First-principles data

When Pt<sub>2</sub>InAs [#187] is calculated with r2SCAN with spin-orbit coupling, the r2SCAN mean spin splitting at E<sub>F</sub> is 176 meV.